| crystal | case | theory | remark | result |
|---|---|---|---|---|
| amorphous InGaZnO4 (cooled at 270 K/ps) | Zn atom (bonded to 4 O; to 3 O without the defect; 2.52 Å from the defect) at interstitial H (charge +1; as a hydroxyl; nearest metals Zn at 2.3 Å, Zn at 2.5 Å, Ga at 2.7 Å, Ga at 3.0 Å and In at 3.0 Å) | LAK on r²SCAN geometries | such values missed their lab check; a learned potential made the glass | ⁶⁷Zn NMR quadrupolar coupling parameter C_Q 17.8 MHz |
| 4H-SiC | vanadium-on-Si substitution neighboring a Si vacancy, 4H polytype, charge -2, spin 1/2, on the hexagonal site of Si and the quasi-cubic site of Si, about C1 symmetry, nucleus: Si with 4 C at 1.83 to 1.91 Å, 1.83 Å from the atom with the most spin, the higher in isotropic coupling's size of 2 such | HSE06 | the ground state is unsure; the isotropic part lacks core polarization | isotropic part of the ²⁹Si hyperfine tensor 30.7 MHz; b(²⁹Si) (A∥ = a + 2b) 1.07 MHz |
| (EtCp)2Ru/Pd(111), bare surface | coverage 0.95 per nm², intact | r²SCAN+rVV10 | partly dissociated, with a bond stretched by over 18% | shortest bond length between an Ru atom of the adsorbate and an Pd atom of the surface 2.50 angstrom; shortest bond length between an C atom of the adsorbate and an Pd atom of the surface 2.07 angstrom; largest change in ruthenium-carbon bond length on adsorption 1.742 angstrom; maximum adsorption-induced C–C bond length change 0.049 angstrom; largest change in carbon-hydrogen bond length on adsorption 0.027 angstrom |
| a free-standing (101) film of 12 cation layers cut from polar orthorhombic (Pca21) Hf0.5Zr0.5O2 | polar axis c, Hf and Zr in alternate planes, 1×2 cell, with 1 × (O²⁻ added on the positive face and O²⁻ taken off on the negative face) per 74 Å² cell | LDA on r²SCAN+rVV10 geometries | not checked against measurements; the bare film is only metastable | total-energy difference from the pristine slab per charge pair introduced at the surfaces (negative = stabilizing) -2.106 eV |
| wz-AlN:Sr,Hf with 12.5% Sr and 12.5% Hf as percentages of all cation sites | stress-free, one quasi-random Al36Sr6Hf6N48 cell, single domain | r²SCAN+rVV10 | this method missed its lab check | 33 component of the piezoelectric strain tensor d 8.1 pm/V; 31 component of the piezoelectric strain tensor d -3.6 pm/V; 15 component of the piezoelectric strain tensor d -4.2 pm/V; substrate-clamped piezoelectric response d33,f along c 5.14 pm/V |
| o-phase Hf₀.₅Zr₀.₅O₂ MIM stack (TiN(111) electrodes, O excess of 5.6 atoms nm⁻²) | Ti atom (bonded to 3 N at 2.08 to 2.09 Å and 2 O at 2.17 to 2.28 Å; 3.3 Å from the defect's centre; in the electrode's outer plane that the polarization points towards) at H on O's site (1.9 Å into the orthorhombic Hf0.5Zr0.5O2 from the electrode's outer plane that the polarization points towards) in a stack | LAK ΔSCF on r²SCAN geometries | atoms' shifts narrowly missed their lab check; one small model of the interface; the oxide has a head-to-head domain wall | Ti 2p3/2 BE (vs. E_F, calibrated to one measured line) 454.60 eV; Ti 2p binding energy shift with respect to the average peak position within the electrode without the defect -0.42 eV |
| Ni_5/β-Si₃N₄(101̄0), NH₂ density 4.5 nm⁻², NH density 4.5 nm⁻² | lowest form found, unreacted with the surface | r²SCAN+rVV10 | this method missed its lab check; an atom lies within the surface; rests on an intact structure that is metastable against reacting with the surface | energy per atom relative to the bulk metal 1.85 eV; binding energy per atom relative to free atoms (positive = bound) 3.00 eV; fragmentation energy into adsorbed clusters of 3 and 2 atoms 2.27 eV |
| one H atom replacing one Sc atom 4.8 Å under the Sc-terminated (010) face of ScSi | axes c < a < b, H sits at the side of the vacancy, whose formation is included | BEEF-vdW on rescaled rev-vdW-DF2 geometries | the same calculation in rev-vdW-DF2 missed its lab check on pure metals | substitution energy of H for Sc, H from gaseous ½ H₂, Sc returned to solid Sc 3.19 eV |